* LuNiC2 (Amm2): r²SCAN+rVV10 ρ 9.46 g/cm3, energy above the convex hull of competing phases -52 meV atom⁻¹, cohesion energy 6.67 eV atom⁻¹, DOS at EF 0.22 per eV per atom
* lithium boride (LiB) (#194): PBE ρ 1.37 g/cm3, energy above the convex hull of competing phases -11 meV atom⁻¹, cohesion energy 4.10 eV atom⁻¹, DOS at EF 0.18 per eV per atom
* Er3Pt2 (P-3m1): r2SCAN ρ 12.57 g/cm3, energy above the convex hull of competing phases 15 meV atom⁻¹, DOS at EF 0.41 per eV per atom
* ZrNiSn half-Heusler: r2SCAN ρ 7.81 g/cm3, cohesion energy 5.29 eV atom⁻¹ [expt.: density = 7.81 g/cm³ (MgAgAs type, X-ray density, X-ray powder diffraction)]
* A15 Mo3Sn: PBEsol ρ 10.41 g/cm3, DOS at EF 0.57 per eV per atom
* yttrium copper carbide (YCuC) (#131): r2SCAN ρ 5.76 g/cm3, energy above the convex hull of competing phases 96 meV atom⁻¹, cohesion energy 5.48 eV atom⁻¹, DOS at EF 0.13 per eV per atom
* NpCdPb2 (P4/mmm): r2SCAN ρ 11.69 g/cm3, cohesion energy 3.02 eV atom⁻¹, DOS at EF 0.577 per eV per atom
* lanthanum iron germanide (LaFeGe3) (#107): r2SCAN ρ 7.13 g/cm3, energy above the convex hull of competing phases 30 meV atom⁻¹, cohesion energy 4.49 eV atom⁻¹, DOS at EF 0.32 per eV per atom
* dysprosium iron silicide (DyFeSi) (#129): PBEsol ρ 8.03 g/cm3, DOS at EF 0.97 per eV per atom
* iron copper antimonide (FeCuSb) (#129): r2SCAN ρ 8.37 g/cm3, energy above the convex hull of competing phases 45 meV atom⁻¹, cohesion energy 3.66 eV atom⁻¹, DOS at EF 0.38 per eV per atom
* iridium arsenide (IrAs) (#194): PBE ρ 13.11 g/cm3, cohesion energy 5.25 eV atom⁻¹, DOS at EF 0.57 per eV per atom
* tetragonal Sr2MgMoO6: r²SCAN+rVV10 ρ 5.34 g/cm3, energy above the convex hull of competing phases -47 meV atom⁻¹, cohesion energy 5.84 eV atom⁻¹
* lead zinc fluoride (Pb4ZnF10) (#42): r2SCAN ρ 7.72 g/cm3, energy above the convex hull of competing phases 12 meV atom⁻¹, cohesion energy 3.99 eV atom⁻¹
* Ac2O2Te (#139): r2SCAN ρ 8.24 g/cm3, energy above the convex hull of competing phases -241 meV atom⁻¹, cohesion energy 6.28 eV atom⁻¹
* PbFCl-type SrIF: r2SCAN ρ 4.67 g/cm3, energy above the convex hull of competing phases -46 meV atom⁻¹
* intermetallic ReRh2Pt (#99): r2SCAN ρ 17.04 g/cm3, energy above the convex hull of competing phases 90 meV atom⁻¹, cohesion energy 6.10 eV atom⁻¹, DOS at EF 1.09 per eV per atom